{"compound": "ordered Si2.5Ge0.5P4", "space_group": "Cc", "method": "r2SCAN meta-GGA", "P-site bond length averaged over the 3 nearest neighbours [Å]": 2.260}
{"compound": "H12CrP4Cl2I", "space_group": "C2/m", "method": "DFT (PBEsol)", "P-site bond length averaged over the 3 nearest neighbours [Å]": 1.432}
{"compound": "Si2GeP4", "space_group": "P21/m", "method": "DFT (PBE)", "P-site bond length averaged over the 3 nearest neighbours [Å]": 2.300}
{"compound": "ordered Si0.5Ge2.5P4", "space_group": "Pm", "method": "DFT (PBEsol)", "P-site bond length averaged over the 3 nearest neighbours [Å]": 2.340}
{"compound": "AlNbP2Cl2", "space_group": "P2/m", "method": "PBE+D3(BJ)", "P-site bond length averaged over the 3 nearest neighbours [Å]": 2.471}